DFT results

| Crystal | Space group | System | Functional | Remark | Result |
|---|---|---|---|---|---|
| Ca₂Zr₁₀Bi₂N₅ | I4̄m2 | - | DFT (r2SCAN) | - | bulk modulus 109 GPa |
| Ba₃Fe₂O₇ | Ccce | - | r2SCAN+U | - | magnetic moment 0.67 μB per atom |
| La₂SnBi | Cmcm | (111) face | RPBE | - | adsorption energy of whole N2 in RPBE -0.48 eV |
| RbGaSe₃ | P2₁/c | - | r2SCAN+rVV10 | - | bulk modulus 15 GPa |
| BaSn2Bi | R-3m | (10-11) surface | r2SCAN+rVV10 | - | surface energy 0.57 J/m² |
| BaPdS | P2₁3 | no spin | DFT (r2SCAN) | - | formation energy -1.35 eV per atom |
| OsSi₂P₄ | Cm | - | DFT (r2SCAN) | - | shear modulus 110 GPa; Young's modulus 265 GPa |
| thallium bismuth sulfide | R3̄m | - | DFT (r2SCAN) | - | formation energy -0.50 eV per atom |
| IrPd₂Sb₂Te | Pnma | (013) face | DFT (r2SCAN) | - | work function 4.70 eV |
| Ca₃Mn₃SnO₈ | R3̄m | - | hybrid DFT (HSE06) | - | calculated least direct gap 3.45 eV; density 4.52 g/cm³; energy above competing phases 60 meV/atom |
| AgCdBeBS4 | I-4 | (102) surface | r2SCAN+rVV10 | - | surface energy 0.61 J/m² |
| Ba₂Th₃As₃S₂ | I4/mmm | - | r2SCAN+rVV10 | - | volume 28.5 Å³ per atom |
| ordered Sn₀.₇₅Ge₀.₂₅O₂ | P2₁/c | (111) face | DFT (r2SCAN) | - | surface energy 1.23 J/m² |
| Ba₂₉MoO₃₂ | Cmmm | - | DFT (r2SCAN) | - | volume 21.4 Å³ per atom |
| ZnS | R3m | (10-11) surface | DFT (r2SCAN) | may be polar | surface energy 0.96 J/m² |
| CaGaSnN₃ | Cc | - | hybrid DFT (HSE06) | - | magnetic moment 0.00 μB per atom |